Calculated properties

crystal  space group  theory  result
Ga2GeS  I-42d  PBEsol  Hill-averaged shear modulus GH 34.63 GPa; aggregate Young's modulus Y (VRH) 87.58 GPa; single-crystal elastic constant C11 91.13 GPa; single-crystal elastic constant C12 50.05 GPa; single-crystal elastic constant C13 45.02 GPa; single-crystal elastic constant C33 95.79 GPa
Y2W2S9  P-1  PET-OMAD-S (machine-learned potential)  Hill-averaged shear modulus GH 23.89 GPa; aggregate Young's modulus Y (VRH) 60.97 GPa; isotropic Poisson ratio (VRH) 0.276; speed of sound (longitudinal, polycrystalline) 3.913 km s⁻¹; transverse sound velocity vt of the polycrystalline aggregate 2.176 km s⁻¹; Debye temperature from elastic constants 261.0 K
Sr2ZrPdO6  Fm-3m  HSE06  Hill-averaged shear modulus GH 99.91 GPa; aggregate Young's modulus Y (VRH) 252.5 GPa; single-crystal elastic constant C11 367.3 GPa; single-crystal elastic constant C12 83.33 GPa; single-crystal elastic constant C44 78.72 GPa; highest Γ-point phonon frequency of the simulation cell 842.9 cm⁻¹
Zn2PBr  I-42d  PBEsol  Hill-averaged shear modulus GH 19.07 GPa; aggregate Young's modulus Y (VRH) 50.51 GPa; single-crystal elastic constant C11 60.38 GPa; single-crystal elastic constant C12 40.09 GPa; single-crystal elastic constant C13 39.34 GPa
ZnGa6SnN8  P-42m  PET-OMat-S (machine-learned potential)  Hill-averaged shear modulus GH 93.76 GPa; aggregate Young's modulus Y (VRH) 233.8 GPa; single-crystal elastic constant C11 234.1 GPa; single-crystal elastic constant C12 116.7 GPa; single-crystal elastic constant C13 114.9 GPa; single-crystal elastic constant C33 224.9 GPa
GaAl3P3As  Pmm2  PBEsol  Hill-averaged shear modulus GH 45.53 GPa; aggregate Young's modulus Y (VRH) 115.4 GPa; isotropic Poisson ratio (VRH) 0.267; empirical-model Hv 6.876 GPa; speed of sound (longitudinal, polycrystalline) 6.739 km s⁻¹
Sc6In2GaS3  C2/m  MACE-MPA-0 (machine-learned potential)  Hill-averaged shear modulus GH 42.02 GPa; aggregate Young's modulus Y (VRH) 106.8 GPa; highest Γ-point phonon frequency of the simulation cell 327.7 cm⁻¹; energy of mixing ΔE_mix (reference states: Sc2InS and Sc2GaS, both in space group R-3m) 18.81 meV atom⁻¹; isotropic Poisson ratio (VRH) 0.271; speed of sound (longitudinal, polycrystalline) 5.461 km s⁻¹
Li3BrICl  Cc  PBEsol  Hill-averaged shear modulus GH 6.23 GPa; aggregate Young's modulus Y (VRH) 16.98 GPa; highest Γ-point phonon frequency of the simulation cell 369.9 cm⁻¹; energy of mixing ΔE_mix (reference states: Li3BrI2 and Li3BrCl2, both in space group Imm2) 6.110 meV atom⁻¹; isotropic Poisson ratio (VRH) 0.362; speed of sound (longitudinal, polycrystalline) 3.151 km s⁻¹